Computed values

When a neutral interstitial He atom in Na₂NBr [P6̄m2, #187] (32-site supercell, all Δμ = 0 relative to the elemental phases) is calculated with PET-OMat-S (machine-learned potential), the energy of formation is 0.06 eV. We ran GGA-PBEsol on a substitutional Zr impurity at the Ta site in Hf₃TaC₄ [P4/mmm, #123] (1 out of 4) and found that its electronic DOS in a window of about ±0.4 eV centered on the Fermi energy is 0.190 states/eV per atom. We ran GGA-PBE on a (010) slab of monoclinic hafnium oxide [P2₁/c, #14] (7.7 Å thick layer) and found that its electron affinity χ is 1.70 eV. Experiment gives HfO2 (phase not stated) an electron affinity of 2.5 eV. We ran r²SCAN on Sc₂AlIn₃N₆ [P2/m, #10] (remark: doubtful: the cell and its end members may not have kept one structure) and found that its mixing enthalpy with respect to P2/m ScInN₂ and P2/m AlInN₂ is 21.01 meV per atom. When a substitutional Cd impurity at the Y site (6-fold site) in Y₄As₂S₃ [P6̄m2, #187] (1 out of 12) is calculated with GGA-PBEsol, the substitution energy E_sub is 4.43 eV. We ran GGA-PBEsol on a substitutional Zr impurity at the Sc site (site 2 of 2) in Sc₆CdIn [P6̄m2, #187] (1 out of 18) (remark: doubtful: the average over energy may be far from the value at the Fermi level itself, and can even change the other way) and found that its electronic DOS in a window of about ±0.4 eV centered on the Fermi energy is 1.357 states/eV per atom. We ran r2SCAN+rVV10 on a neutral interstitial O atom in ordered Hf₀.₅Zr₀.₅S₂ [P3̄m1, #164] (referenced to the elemental phases, 24 atoms per supercell, biaxial ε_∥ = +1.5% in (0001)) (remark: doubtful: it includes the strain energy of another functional's geometry) and found that its energy of formation is -1.28 eV. When ordered AlAs₀.₈Sb₀.₂ [R3m, #160] is calculated with GGA-PBEsol, the incompressibility is 67 GPa. We ran GGA-PBE on MnTi2O4 [Fd-3m] and found that its electronic DOS in a window of about ±0.4 eV centered on the Fermi energy is 0.491 states/eV per atom, its spin polarisation near the Fermi level is -47.02 % and its largest local spin magnetic moment μ_spin is 4.179 μ_B. When a (001) slab of FeSi-type PtAl (7.4 Å thick layer) is calculated with GGA-PBE, the work function Φ is 4.55 eV. We ran DFT-LDA on titanium orthosilicate (TiSiO₄) [Cmmm, #65] and found that its conduction-band effective mass is 0.83 m0. When SiGe [R-3m] is calculated with HSE, the theoretical direct gap E_g,dir is 1.498 eV. We ran PBE0@PBE on potassium nitrate (KNO₃) [R3m, #160] and found that its theoretical bandgap is 5.96 eV. We ran MACE-MPA-0+D3(BJ) (machine-learned potential) on a (110) slab of NaAgO [I4/mmm, #139] (13.2 Å thick layer) and found that its E_surf is 0.56 J/m^2. When a (100) slab of NbCo₂SbS₂ [Pmn2₁, #31] (3.6 Å thick layer) is calculated with GGA-PBEsol, the ionisation energy is 4.81 eV. When ordered Ba₀.₇₅Sr₀.₂₅S [Pm3̄m, #221] is calculated with GGA-PBEsol (remark: doubtful: it includes the strain energy of another functional's geometry), the mixing enthalpy with respect to Fm3̄m SrS and Fm3̄m BaS is 23.39 meV per atom. We ran PET-MAD-S 1.6+D3(BJ) (machine-learned potential) on a (112̄0) slab of ordered AlAs₀.₇₅Sb₀.₂₅ [R3m, #160] (8.3 Å thick layer) and found that its E_surf is 0.86 J/m^2. When diniobium carbide (Nb₂C) [P3̄m1, #164] is calculated with GGA-PBE, the ΔH_f is -0.55 eV per atom. In the lab, Nb2C (β) shows a formation enthalpy of -195 kJ/mol, or -0.674 eV/atom (298.15 K). When a (001) slab of scheelite-type hafnium germanate (10.6 Å thick layer) is calculated with revPBE, the electron affinity χ is 3.77 eV. We ran HSE03 on Cd substituting for Bi (3-fold site) in BiSbS3 [Cm] (1 in 6) (remark: doubtful) and found that its theoretical maximum bandgap in the neighbourhood of the Fermi energy is 0.908 eV and its net spin magnetization integrated over the cell is 1 μ_B. We ran optB88-vdW on a nanosheet of rhombohedral tungsten disulfide (2-layer) (remark: doubtful) and found that its electron affinity χ is 4.06 eV. When Sb substituting for W in WMoN2 [P63/mmc] (1 in 8) is calculated with r²SCAN, the electronic DOS in a window of about ±0.4 eV centered on the Fermi energy is 0.391 states/eV per atom. We ran GGA-PBE on CoZrP2 [P4/nmm] and found that its cell volume per atom is 14.4 Å^3/atom. We ran GGA-PBEsol on a nanosheet of Cr₄O₄BrCl₃ and found that its mean NN distance is 2.090 angstrom, its geometric thickness (center to center of the outermost atoms) is 5.208 angstrom, its cell parameter a is 6.363 angstrom, its unit-cell edge length b is 7.665 angstrom, its mean bond length at the Br site for 2-fold coordination is 2.450 angstrom and its mean bond length at the Cl site for 2-fold coordination is 2.306 angstrom.